Computed values

Crystal	Symmetry	Case	Functional	Remark	Result
hexagonal aluminum nitride	P6<sub>3</sub>mc, No. 186	wurtzite structure, in uniaxial strain normal to (11-20), lateral lattice held	RPBE	-	true tensile stress (at 1.2% tensile strain) 4.25 GPa; true tensile stress (at 3% tensile strain) 10.1 GPa; true tensile stress (at 6% tensile strain) 18.8 GPa; true tensile stress (at 9% tensile strain) 26.2 GPa; true tensile stress (at 12% tensile strain) 32.1 GPa; true tensile stress (at 15% tensile strain) 36.8 GPa
cubic tantalum	Im-3m, No. 229	in tension along [100], other stresses relaxed	GGA-PBEsol	-	true tensile stress (at 1% tensile strain) 1.57 GPa; true tensile stress (at 2.5% tensile strain) 3.88 GPa; true tensile stress (at 5% tensile strain) 7.25 GPa; true tensile stress (at 7.5% tensile strain) 9.82 GPa; true tensile stress (at 10% tensile strain) 12.2 GPa; true tensile stress (at 12.5% tensile strain) 13.9 GPa
cubic titanium nitride	Fm-3m, No. 225	in uniaxial strain normal to (111), lateral lattice held	RPBE	-	true tensile stress (at 1.2% tensile strain) 5.65 GPa; true tensile stress (at 3% tensile strain) 13.6 GPa; true tensile stress (at 6% tensile strain) 25.6 GPa; true tensile stress (at 9% tensile strain) 36.2 GPa; true tensile stress (at 12% tensile strain) 45.5 GPa
TaN	P-6m2	WC-type structure, in uniaxial strain normal to (0001), lateral lattice held	GGA-PBEsol	past the first instability in r2SCAN	true tensile stress (at 33% tensile strain) 113.5 GPa; true tensile stress (at 36% tensile strain) 112.3 GPa; true tensile stress (at 39% tensile strain) 109.1 GPa
cubic tungsten	Im-3m, No. 229	in tension along [221], other stresses relaxed	GGA-PBEsol	-	true tensile stress (at 1% tensile strain) 3.78 GPa; true tensile stress (at 2.5% tensile strain) 9.00 GPa; true tensile stress (at 5% tensile strain) 16.6 GPa; true tensile stress (at 7.5% tensile strain) 22.9 GPa; true tensile stress (at 10% tensile strain) 27.2 GPa; true tensile stress (at 12.5% tensile strain) 31.1 GPa
silicon	Fd-3m, No. 227	ordered alloy with lead at a site fraction x = 1/16 on the silicon sublattice, neutral Si15Pb cell of symmetry F-43m, in tension along [111], other stresses relaxed	r²SCAN	-	true tensile stress (at 15% tensile strain) 17.7 GPa; true tensile stress (at 16.5% tensile strain) 17.9 GPa; true tensile stress (at 17.5% tensile strain) 17.8 GPa; true tensile stress (at 18.8% tensile strain) 17.3 GPa; true tensile stress (at 20% tensile strain) 16.8 GPa
cubic indium phosphide	F-43m, No. 216	in tension along [111], other stresses relaxed	GGA-PBEsol	-	true tensile stress (at 1% tensile strain) 1.06 GPa; true tensile stress (at 2.5% tensile strain) 2.65 GPa; true tensile stress (at 5% tensile strain) 5.20 GPa; true tensile stress (at 7.5% tensile strain) 7.56 GPa; true tensile stress (at 10% tensile strain) 9.62 GPa; true tensile stress (at 12.5% tensile strain) 11.2 GPa
cubic ruthenium aluminide	Pm-3m, No. 221	in tension along [111], other stresses relaxed	RPBE	past the first instability in r2SCAN	true tensile stress (at 30% tensile strain) 20.4 GPa
cubic molybdenum	Im-3m, No. 229	under a constant hydrostatic tension of 2 GPa, in tension along [100], other stresses relaxed, stress and strain counted from the hydrostatic state	GGA-PBEsol	-	true tensile stress (at 12.5% tensile strain) 29.5 GPa; true tensile stress (at 13.8% tensile strain) 28.9 GPa; true tensile stress (at 15% tensile strain) 27.6 GPa
Ti	P63/mmc	in tension along [0001], other stresses relaxed	r²SCAN	in r2SCAN the structure is unstable, or nearly so, even before it's strained; sensitive to the electronic smearing	true tensile stress (at 1% tensile strain) 1.55 GPa; true tensile stress (at 2.5% tensile strain) 3.85 GPa; true tensile stress (at 5% tensile strain) 7.70 GPa; true tensile stress (at 7.5% tensile strain) 11.4 GPa; true tensile stress (at 10% tensile strain) 14.2 GPa; true tensile stress (at 12.5% tensile strain) 16.1 GPa
Ir	Fm-3m	under a constant hydrostatic pressure of 8 GPa, in tension along [111], other stresses relaxed, stress and strain counted from the hydrostatic state	GGA-PBEsol	past the first instability in r2SCAN	true tensile stress (at 10% tensile strain) 50.3 GPa; true tensile stress (at 12.5% tensile strain) 55.2 GPa; true tensile stress (at 15% tensile strain) 57.5 GPa; true tensile stress (at 17.5% tensile strain) 58.5 GPa; true tensile stress (at 20% tensile strain) 58.5 GPa; true tensile stress (at 22.5% tensile strain) 57.2 GPa
tetragonal tungsten disilicide	I4/mmm, No. 139	C11b structure, in uniaxial strain normal to (110), lateral lattice held	RPBE	past the first instability in r2SCAN	true tensile stress (at 30% tensile strain) 36.8 GPa
cubic aluminum	Fm-3m, No. 225	under a constant hydrostatic tension of 2 GPa, in tension along [111], other stresses relaxed, stress and strain counted from the hydrostatic state	r²SCAN	past the first instability in r2SCAN	true tensile stress (at 17.5% tensile strain) 10.2 GPa; true tensile stress (at 20% tensile strain) 10.4 GPa; true tensile stress (at 22.5% tensile strain) 10.5 GPa; true tensile stress (at 25% tensile strain) 10.4 GPa; true tensile stress (at 27.5% tensile strain) 10.1 GPa